Calculated properties

r²SCAN+rVV10 run on free-standing (001) slab of polar orthorhombic (Pca21) ZrO2 with 6 cation layers, 1×2 slab, polar c axis, OH⁻ and H⁺ adsorbed on the positive and negative faces respectively (2 each), 2 Y-for-Zr substitution and 1 O vacancy, counts per 53 Å² cell, dopants mid-slab (remark: not checked against measurements; the doped film is only metastable) finished: average effective coordination number (ECN) of yttrium atoms = 5.8, average length of the bonds formed by yttrium = 2.248 Å, mean Y Bader charge = 2.23 e, Y–Y nearest-neighbour separation = 3.44 Å, d_min(Y–V_O) = 1.96 Å, mean Δ(bond vector) far from dopants = 0.14 Å